Task: estimate the DFT (r2SCAN) result for Re in bcc Mo at the Σ = 3 symmetric tilt boundary, GB plane (112), rotation axis [11̄0] (preferred segregation site, areal solute density 1/0.73 nm⁻²).
Answer: d_min(Re-Mo) at the Re solute 2.68 Å, Bader partial charge of the Re impurity atom -0.81 e and volume of the Voronoi polyhedron around the Re solute 15.7 Å^3